Computed values

compound, symmetry, case, method, remark, result
defect chalcopyrite cobalt thiogallate, -, "In(Co) defect, 20% In doping", r2SCAN meta-GGA, -, total magnetic moment per cell 11 μB; maximum local spin moment 2.284 μB
NiSe2V2O10, P-1, "neutral Ni-on-Se antisite, 30-atom cell", DFT-LDA, -, total magnetic moment per cell 3.998 μB; maximum local spin moment 1.366 μB
Rb3KNa2Bi2, P3m1, "Sn substituting for Bi (site 1 of 2), 1 in 8", r2SCAN meta-GGA, -, total magnetic moment per cell 1.03 μB; maximum local spin moment 0.401 μB
monoclinic Li3TaO4 (trilithium tantalate), "P2/c, no. 13", "P(O) defect (5-fold site), sublattice concentration 1/16", r2SCAN meta-GGA, doubtful, total magnetic moment per cell 1 μB
tetragonal Zn2PBr, "I-42d, no. 122", "Si(P) defect, sublattice concentration 1/10", r2SCAN meta-GGA, -, total magnetic moment per cell 1 μB; maximum local spin moment 0.214 μB
Ti3TaCoAl5, P4mm, "neutral Co-on-Ti antisite (site 3 of 3), 40-atom cell", DFT (PBEsol), doubtful, total magnetic moment per cell 2.52 μB
SnO2, P1, "N substituting for O (site 6 of 8), 6.25% N", DFT (PBEsol), -, total magnetic moment per cell 1 μB; maximum local spin moment 0.611 μB
monoclinic Ca2LaRuO6, "Pc, no. 7", "Na(Ca) defect (6-fold site), sublattice concentration 1/8", r2SCAN+D3(BJ), not the ground state, total magnetic moment per cell 11 μB; maximum local spin moment 1.690 μB